Computed values

Calculations on S substituting for W at the tetragonal WSi₂(110)/N-terminated TiN(111) coincidence interface (area per solute 0.71 nm², supercell with 4:9 surface cells, rotation angle 0.2°, in-plane strains in TiN of 1.2% and 0.4%) with r2SCAN (remark: this method missed its lab check; an idealized interface, with no sites tried inside the TiN; a lower, rearranged form isn't counted) yield a ΔW_sep per solute atom (Rice-Wang), solute on the WSi₂ fracture surface, negative for embrittlement of -3.62 eV and a solute effect on work of separation, ΔW_sep per unit area, solute on the WSi₂ cleavage surface of -0.82 J m⁻².

Calculations on O at the fcc Cu Σ13 (431)[1̄11] symmetric tilt boundary (A = 0.98 nm² per solute) with PBEsol (remark: only its sign in r2SCAN was checked against measurements) yield a change in Griffith work of interfacial separation per solute atom (Rice-Wang, negative if embrittling), solute at the energetically preferred site on either fracture surface of -0.98 eV.

With PBEsol, we obtain for B at the Cu(111)/Ru(0001) coincidence interface (1 solute per 0.72 nm², 13:12 surface unit cell match, twist angle 16.1°, Ru strain -2.7% and -2.7%) (remark: the same calculation in r2SCAN missed its lab check; an idealized interface, with no sites tried inside the Ru; the conductor would break within itself first) a Rice-Wang ΔW_sep per solute, solute retained on the cleaved Cu surface (< 0 embrittling) of 1.30 eV.

With RPBE, we obtain for Ti substituting for Al at the metastable form of the coincidence interface of RuAl(110) with O-terminated α-quartz SiO2(0001) (area per solute 1.26 nm², supercell with 10:6 surface cells, rotation angle 0°, in-plane strains in SiO₂ of 1.1% and -1%) (remark: the same calculation in r2SCAN missed its lab check; an idealized interface, with no sites tried inside the SiO2; the partner has distorted; the clean interface may be only metastable; the host has moments that may be an artifact; the interface was relaxed in a higher electronic state; the conductor would break within itself first; the fracture surfaces are metastable; the bare oxygen-rich face may have a lower form) a ΔW_sep per solute atom (Rice-Wang), solute on the RuAl fracture surface, negative for embrittlement of 0.06 eV.

Calculations on interfacial In in the Cu(111)/Ta-TaN(0001) coincidence interface (Ta-terminated TaN, WC structure type) (area per solute 0.66 nm², supercell with 4:3 surface cells, rotation angle 30°, in-plane strains in TaN of -0.6% and -0.6%) with r2SCAN (remark: this method missed its lab check; an idealized interface, with no sites tried inside the TaN; the host has moments that may be an artifact; the conductor would break within itself first) yield a Rice-Wang ΔW_sep per solute, solute retained on the cleaved Cu surface (< 0 embrittling) of -1.17 eV and a ΔW_sep per unit area, solute staying with the Cu slab on separation of -0.28 J m⁻².

Calculations on fluorine interstitial at the coincident-site interface joining NiAl(110) to the Si-terminated 3C-SiC(111) face (area per solute 1.16 nm², supercell with 10:14 surface cells, rotation angle 10.9°, in-plane strains in SiC of 1.4% and -0.6%) with RPBE (remark: the same calculation in r2SCAN missed its lab check; an idealized interface, with no sites tried inside the SiC; includes a transfer of charge that parted faces wouldn't have) yield a ΔW_sep per solute atom (Rice-Wang), solute on the SiC fracture surface, negative for embrittlement of -3.00 eV.

With r2SCAN, we obtain for interfacial Co at coincident Ru(0001)/TaN(0001) (WC type, Ta-terminated) (area per solute 1.01 nm², supercell with 16:13 surface cells, rotation angle 13.9°, in-plane strains in TaN of 2.2% and 2.2%) (remark: this method missed its lab check; an idealized interface, with no sites tried inside the TaN; the host has moments that may be an artifact; the conductor would break within itself first) a Rice-Wang ΔW_sep per solute, solute retained on the cleaved Ru surface (< 0 embrittling) of 0.16 eV and a ΔW_sep per unit area, solute staying with the Ru slab on separation of 0.03 J m⁻².

Calculations on Ag at the Σ11 (113)[1-10] symmetric tilt grain boundary in fcc Ir (one solute atom per 0.86 nm²) with PBEsol (remark: only its sign in r2SCAN was checked against measurements) yield a Δ(2γ_int) per solute atom in the Rice-Wang model, solute in the as-cleaved position (negative = embrittling) of -1.37 eV.

With r2SCAN, we obtain for In segregant at the Al-terminated Mo(110)/α-Al₂O₃(0001) coincidence interface (area per solute 0.77 nm², supercell with 11:4 surface cells, rotation angle 7.1°, in-plane strains in Al₂O₃ of 2.4% and -3.9%) (remark: this method missed its lab check; an idealized interface, with no sites tried inside the Al2O3; the cell's two interfaces act on each other across the thin layer) a Rice-Wang ΔW_sep per solute, solute retained on the cleaved Mo surface (< 0 embrittling) of -1.59 eV and a ΔW_sep per unit area, solute staying with the Mo slab on separation of -0.33 J m⁻².

Calculations on the bcc Mo Σ13 (510)[001] symmetric tilt grain boundary containing Cu (A = 0.76 nm² per solute) with r2SCAN (remark: only its sign was checked against measurements) yield a Δ(2γ_int) per solute atom in the Rice-Wang model, solute in the as-cleaved position (negative = embrittling) of -0.41 eV and a solute-induced change in work of separation, without solute migration to a more stable surface site of -0.09 J m⁻².

Calculations on Ni at the Σ5 (310)[001] symmetric tilt grain boundary in fcc Rh (one solute atom per 0.91 nm²) with PBEsol (remark: only its sign in r2SCAN was checked against measurements) yield a Δ(2γ_int) per solute atom in the Rice-Wang model, solute in the as-cleaved position (negative = embrittling) of 0.16 eV.

With RPBE, we obtain for N_i at the CoSi₂(111)/Ti(0001) CSL interface (Si-terminated CoSi₂) (1 solute per 0.86 nm², 7:12 surface unit cell match, twist angle 10.9°, Ti strain -2.2% and -2.2%) (remark: the same calculation in r2SCAN missed its lab check; an idealized interface, with no sites tried inside the Ti; the partner has distorted; the fracture surfaces are metastable; the interface was relaxed in a higher electronic state; the conductor would break within itself first) a ΔW_sep per solute atom (Rice-Wang), solute on the CoSi₂ fracture surface, negative for embrittlement of 4.10 eV.

With RPBE, we obtain for S substituting for Si at the coincidence interface of tetragonal MoSi2(110) with Ti(0001) (one solute atom per 0.71 nm², matched at 4:9 surface cells, rotated by 0.1°, Ti strained by 2.8% and 2.5%) (remark: the same calculation in r2SCAN missed its lab check; an idealized interface, with no sites tried inside the Ti; a lower structure may exist; a lower, rearranged form isn't counted; the conductor would break within itself first) a ΔW_sep per solute atom (Rice-Wang), solute on the MoSi₂ fracture surface, negative for embrittlement of -0.88 eV.

Calculations on the t-WSi₂(110)/Si-terminated 3C-SiC(111) coincidence interface containing interstitial C (area per solute 0.71 nm², supercell with 4:9 surface cells, rotation angle 0.2°, in-plane strains in SiC of -1.7% and -2.5%) with r2SCAN (remark: this method missed its lab check; an idealized interface, with no sites tried inside the SiC; includes a transfer of charge that parted faces wouldn't have) yield a ΔW_sep per solute atom (Rice-Wang), solute on the SiC fracture surface, negative for embrittlement of 0.17 eV and a solute effect on work of separation, ΔW_sep per unit area, solute on the SiC cleavage surface of 0.04 J m⁻².

With PBEsol, we obtain for W(Re) Σ3 (112)/[11̄0] symmetric tilt grain boundary, bcc W host with Re at the boundary (A = 0.74 nm² per solute) (remark: only its sign in r2SCAN was checked against measurements) a change in Griffith work of interfacial separation per solute atom (Rice-Wang, negative if embrittling), solute at the energetically preferred site on either fracture surface of -0.12 eV.

Calculations on Cl at the coincidence interface of Ir(111) with Ta-terminated WC-type TaN(0001) (one solute atom per 1.02 nm², matched at 16:13 surface cells, rotated by 13.9°, TaN strained by 2.7% and 2.7%) with PBEsol (remark: the same calculation in r2SCAN missed its lab check; an idealized interface, with no sites tried inside the TaN; the conductor would break within itself first) yield a ΔW_sep per solute atom (Rice-Wang), solute on the TaN fracture surface, negative for embrittlement of -6.77 eV.

With r2SCAN, we obtain for Cu_Ir at the Σ5 (310)[001] STGB of CsCl-type IrAl (A = 0.85 nm² per solute) (remark: not checked against measurements) a change in Griffith work of interfacial separation per solute atom (Rice-Wang, negative if embrittling), solute at the energetically preferred site on either fracture surface of -0.20 eV, a change in ideal work of separation per area, solute in its most stable free-surface site on either side of -0.04 J m⁻² and a ΔE_seg,surf vs substitutional site in bulk IrAl, most stable site on either fracture surface, negative if bound of -0.64 eV.

With RPBE, we obtain for As-for-Si substitution at the (131) twin interface in TiSi₂ with the C54 structure (areal solute density 1/0.73 nm⁻², indices referred to a cell with a < b < c) (remark: not checked against measurements) a change in Griffith work of interfacial separation per solute atom (Rice-Wang, negative if embrittling), solute at the energetically preferred site on either fracture surface of -0.77 eV.

With RPBE, we obtain for Cl substituting for Ti at the coincidence interface of C54 TiSi2(001) with Si-terminated 3C-SiC(111) (0.59 nm² per solute atom, 3:7 coincidence of surface unit cells, 10.7° in-plane rotation, strain in SiC of 1.6% and 1%, a-axis shortest and c-axis longest) (remark: the same calculation in r2SCAN missed its lab check; an idealized interface, with no sites tried inside the SiC; the two sides sheared, so it depends on the coverage) a ΔW_sep per solute atom (Rice-Wang), solute on the TiSi₂ fracture surface, negative for embrittlement of -2.33 eV.

Calculations on the t-MoSi₂(110)/Si-terminated 3C-SiC(111) coincidence interface containing interstitial B (area per solute 0.71 nm², supercell with 4:9 surface cells, rotation angle 0.1°, in-plane strains in SiC of -2% and -2.3%) with RPBE (remark: the same calculation in r2SCAN missed its lab check; an idealized interface, with no sites tried inside the SiC; a lower, rearranged form isn't counted) yield a ΔW_sep per solute atom (Rice-Wang), solute on the MoSi₂ fracture surface, negative for embrittlement of 0.11 eV.

Calculations on interstitial B at the Σ3 (112)[1-10] symmetric tilt grain boundary in fluorite CoSi2 (A = 1.04 nm² per solute) with RPBE (remark: not checked against measurements; the fracture surfaces are metastable) yield a Δ(2γ_int) per solute atom in the Rice-Wang model, solute in the as-cleaved position (negative = embrittling) of -0.42 eV.

Calculations on interfacial H in the Rh(111)/N-TaN(0001) coincidence interface (N-terminated TaN, WC structure type) (area per solute 1.00 nm², supercell with 16:13 surface cells, rotation angle 13.9°, in-plane strains in TaN of 1.5% and 1.5%) with r2SCAN (remark: this method missed its lab check; an idealized interface, with no sites tried inside the TaN; the host has moments that may be an artifact; the fracture surfaces are metastable) yield a ΔW_sep per solute atom (Rice-Wang), solute on the TaN fracture surface, negative for embrittlement of -1.32 eV and a solute effect on work of separation, ΔW_sep per unit area, solute on the TaN cleavage surface of -0.21 J m⁻².

With RPBE, we obtain for hcp-Ru STGB (101̄2)[12̄10] with Sc solute (A = 0.69 nm² per solute) (remark: only its sign in r2SCAN was checked against measurements) a Δ(2γ_int) per solute atom in the Rice-Wang model, solute in the as-cleaved position (negative = embrittling) of -0.26 eV.

With PBEsol, we obtain for K impurity at the Σ7 (321)[1̄11] symmetric tilt grain boundary of face-centered cubic Au (A = 0.95 nm² per solute) (remark: only its sign in r2SCAN was checked against measurements) a change in Griffith work of interfacial separation per solute atom (Rice-Wang, negative if embrittling), solute at the energetically preferred site on either fracture surface of -2.12 eV.